formula & space group & theory & result \\
\hline
BaPd5P2 & Immm, orthorhombic & DFT (r2SCAN) & ρλ figure of merit along the worst transport axis 30.8 ×10⁻¹⁶ Ω m² \\
Eu2Zn2P3 & C2/m, monoclinic & DFT (r2SCAN) & ρλ figure of merit along the worst transport axis 291 ×10⁻¹⁶ Ω m²; spin polarization P of the electric current 33 % \\
Y5IrSe4 & I4/mmm, tetragonal & DFT (r2SCAN) & ρλ figure of merit along the worst transport axis 104 ×10⁻¹⁶ Ω m² \\
MnCoIr2 & I-4m2, tetragonal & DFT (r2SCAN) & ρλ figure of merit along the worst transport axis 17.8 ×10⁻¹⁶ Ω m² \\